Crystal  Space group  Case  Functional  Remark  Result
α-cristobalite SiO2(101) with 4.9 single silanols per nm²  -  band of the twist of CH2 bonded to two C (mixed with the rock of CH3 bonded to C; one mode per cell) at the reacting site before the step O-Ru(EtCp)* + N2H4 → O-Ru(NHNH2)* + EtCpH (earlier: Ru(EtCp)(dmpd) binds at O-H and loses dmpd as Hdmpd; dmpd = 2,4-dimethylpentadienyl), 1.6 nm² cell  PBEsol  not checked against measurements; another conformer than in r2SCAN+rVV10; rough, from few k-points  I_IR per cell (in-plane, x + y) 3.4 km/mol
monoclinic HfO2  P21/c  C on O's site next to a vacancy of O, on the O site with 4 Hf neighbours at a mean 2.20 Å and the O site with 3 Hf neighbours at a mean 2.08 Å, net spin 0 μB at charge 0 and 1 μB at charge -1  r²SCAN  the host also self-traps holes; such energies were too low in their lab check  vertical emission energy for radiative capture of a hole by the defect in charge state -1 2.70 eV